{"formula": "TaN(101̄0) [P6̄m2]/KAs(001) [P2₁2₁2₁] interface", "xc": "r2SCAN+rVV10", "remark": "this method failed a lab check: work of separation", "ideal work of separation (W_sep) [J/m2]": 0.697}